Computed values

At the r2SCAN+rVV10 level, CaLiI₃ (space group R3c) shows a formation energy per atom of -1.63 eV/atom.
At the DFT (r2SCAN) level, manganosite (manganous oxide) shows a formation energy per atom of -1.87 eV/atom. As measured, it has a formation enthalpy of -385.1 kJ/mol (cubic, 298 K).